Computed values

We ran DFT-r2SCAN on tetragonal Pd2Si2Sr (space group P4/nmm, tetragonal) and found that its atomic volume is 18.5 A^3/atom.
When Ca2TiSnPN3 (space group Pm) is calculated with MACE-MPA-0 (machine-learned potential) (remark: without LO-TO splitting), the ω_max(Γ) is 578 cm⁻¹.
When Cu3Bi (space group Pmmn) is calculated with PET-OMat-S (machine-learned potential), the min. optical phonon freq. at Γ (imag. as negative) is 58.00 cm⁻¹.
When trigonal Mo2Re2S3Te5 (space group P3m1, trigonal) (external pressure of 2 GPa) is calculated with HSE03, the largest on-site spin moment is 0.741 Bohr magnetons.